{"formula": "InGaZnO4 quenched into the amorphous state at 270 K ps⁻¹", "case": "O atom (bonded to 2 In and 2 Zn; 3.83 Å from the defect) at interstitial H (charge -1; as a hydroxyl; nearest metals Zn at 2.4 Å, Zn at 2.4 Å, In at 2.5 Å, Ga at 2.6 Å and In at 2.6 Å)", "xc": "r2SCAN meta-GGA", "remark": "such values missed their lab check; a learned potential made the glass; metals trap two of the electrons, and in HSE06 such forms are almost never as stable as charge +1", "¹⁷O quadrupole coupling constant (C_Q) [MHz]": 2.83, "asymmetry ηQ of the quadrupole coupling tensor": 0.35}